{"compound": "a single Ni adatom on Ta(110) under 1.5% of biaxial compression", "method": "r2SCAN+rVV10", "nearest Ta neighbor distance at the minimum-energy binding site [angstrom]": 2.42, "height above the topmost atom of the clean surface at the most stable adsorption site [angstrom]": 1.75, "Bader charge at the lowest-energy site [e]": -0.65, "magnitude of the adatom's Hirshfeld magnetic moment (spin only) at the lowest-energy site [μ_B]": 0.00}